DFT results

| Compound | System | Functional | Remark | Transition-state energy relative to that on the clean surface, both referenced to the gas phase [eV] |
|---|---|---|---|---|
| the reaction Si2H6* → SiH3SiH2* + H* on Ni/Si-terminated NiSi(111) precovered with 0.6 iPr-dad per nm² | 1.54 nm² cell, iPr-dad: 1,4-diisopropyl-1,4-diazabutadiene | rev-vdW-DF2 | this method missed its lab check on clean surfaces' barriers; the clean surface's value is doubtful; the clean surface's cell may differ in width | 0.02 |
| SiH$_3$CH$_3$* → CH$_3$* + SiH$_3$* on Co-precovered, Si-terminated CoSi$_2$(111) (5.4 Co/nm²) | supercell area of 1.12 nm² | optB88-vdW//rev-vdW-DF2 | the same calculation in rev-vdW-DF2 missed its lab check on clean surfaces' barriers; only an estimate, as no saddle converged; it binds differently on the clean surface | -2.40 |
| fragmentation of adsorbed SiH$_3$CH$_3$ into adsorbed SiH$_2$CH$_3$ and one hydrogen adatom on the Si-terminated (111) face of C54 TiSi$_2$ precovered with iodine at an areal density of 5.9 atoms/nm² | supercell area of 1.36 nm² | RPBE//rev-vdW-DF2 | the layer has a lower arrangement that the search missed; the layer rearranges into a higher form than its reference, and a lower one may exist; it binds differently on the clean surface; the clean surface's value is doubtful | 1.22 |
| reaction Ru(CH2CHCH2)2(cod)* + O* → Ru(cyclo[CCH2CH2CHCHCH2CH2CH])(CH2CHCH2)2* + OH* on Ru(0001) precovered with 7.5 O per nm² | 1.59 nm² cell, cod: 1,5-cyclooctadiene | r2SCAN+rVV10//rev-vdW-DF2 | the same calculation in rev-vdW-DF2 missed its lab check on clean surfaces' barriers; the barrier may be too high, as the path starts above the reactants' lowest state; the clean surface's cell may differ in width | 1.29 |
| reaction Cu(P(CH3)3)(Cp)* → Cu(cyclo[CCHCHCHCH])(P(CH3)3)* + H* on Al-terminated θ-CuAl2(001) precovered with 6.0 C2H5 per nm² | supercell area of 1.83 nm² | RPBE//rev-vdW-DF2 | the barrier may be too high, as the path starts above the reactants' lowest state; the surface itself rearranges; the layer rearranges into a higher form than its reference, and a lower one may exist; the search may have missed a lower arrangement of the layer; it binds differently on the clean surface | 3.79 |
| the reaction CH3CH2OH* → CH3CH2O* + H* on Rh(111) precovered with 2.5 Me-amd per nm² | 1.57 nm² cell, Me-amd: N,N'-dimethylacetamidinate | r2SCAN+rVV10//rev-vdW-DF2 | the same calculation in rev-vdW-DF2 missed its lab check on clean surfaces' barriers; the slab's lower magnetic state isn't used; it binds differently on the clean surface; the clean surface's cell may differ in width | -0.15 |
| the reaction IrCp(CO)2* → IrCp(CO)* + CO* on Ir(111) precovered with 5.6 NH per nm² | 1.61 nm² cell | rev-vdW-DF2 | this method missed its lab check on clean surfaces' barriers; the layer has a lower arrangement that the search missed; counts from the reactant's rearranged layer; the top may be too high, as its layer is in a higher form than the reactant's; the search may have missed a lower arrangement of the layer; it binds differently on the clean surface | 1.39 |
| conversion of adsorbed Mo((CH$_3$)$_3$CN)2(N(CH$_3$)$_2$)2 into Mo((CH$_3$)$_3$CN)2(CH$_3$NCH$_2$)(N(CH$_3$)$_2$)* plus adsorbed H on Mo(321), CH$_3$ precoverage 5.4 nm⁻² | supercell area of 1.67 nm² | RPBE//rev-vdW-DF2 | the barrier may be far too high, as the path may not begin at the reactant's lowest pose; the layer rearranges into a higher form than its reference, and a lower one may exist; the search may have missed a lower arrangement of the layer; the clean surface's value is doubtful | 5.24 |